Computed values

Within DFT (r2SCAN), neutral v_Cu in BaIrRhCu (space group R3m) (32-atom cell) (remark: doubtful) is found to have a cell spin magnetic moment of 9.236 μ_B.

Within r²SCAN+D3(BJ)-ATM, Na_Y in thortveitite-type Y₂Si₂O₇ (1 in 6) is found to have a cell spin magnetic moment of 2 μ_B and a maximum atom-resolved spin moment of 0.273 μ_B.

Within DFT-PBEsol, Co_Al in AlN (space group F-43m) (3.7% Co) is found to have a cell spin magnetic moment of 4 μ_B and a maximum atom-resolved spin moment of 2.616 μ_B.

Neutral v_Mo (site 1 of 2) in TaMo₂ReSe₈ (space group Pmm2) (24-atom cell) was studied in DFT (r2SCAN) (remark: doubtful), where its cell spin magnetic moment equals 1.334 μ_B.

Ge substituting for Ta in Ba3SrTa2O9 (space group P-3m1) (1 in 4) was studied in AM05, where its cell spin magnetic moment equals 1 μ_B and its maximum atom-resolved spin moment equals 0.207 μ_B.

Ni_Rh in Hf₃FeRh₂ (space group P4/mmm) (1 in 8) was studied in DFT-PBEsol (remark: doubtful), where its cell spin magnetic moment equals 1.912 μ_B.

Within MGGAC, Ca_Lu in fergusonite LuNbO₄ (1 in 4) is found to have a cell spin magnetic moment of 0.988 μ_B and a maximum atom-resolved spin moment of 0.066 μ_B.

Neutral v_Fe in FeOBr (space group P2/c) (24-atom cell) was studied in SOGGA, where its cell spin magnetic moment equals 2.001 μ_B and its maximum atom-resolved spin moment equals 3.649 μ_B.

Neutral v_Ca in CaSO₄ (space group I4₁/a) (24-atom cell) was studied in mTASK, where its cell spin magnetic moment equals 2 μ_B and its maximum atom-resolved spin moment equals 0.237 μ_B.

Within DFT (r2SCAN), neutral v_Si in thenardite-type Cd₂SiO₄ (28-atom cell) is found to have a cell spin magnetic moment of 4 μ_B and a maximum atom-resolved spin moment of 0.904 μ_B.

A neutral Sb-on-In antisite (site 3 of 5) in In5P2Sb3 (space group Cm) (40-atom cell) was studied in AM05 (remark: doubtful), where its cell spin magnetic moment equals 0.220 μ_B and its maximum atom-resolved spin moment equals 0.032 μ_B.

Hf_Sr in B1 SrO (1 in 16) was studied in rev-vdW-DF2 (remark: doubtful: the moment doesn't fit the electron count, so bands are partly filled on this k-mesh), where its cell spin magnetic moment equals 0.517 μ_B and its maximum atom-resolved spin moment equals 0.023 μ_B.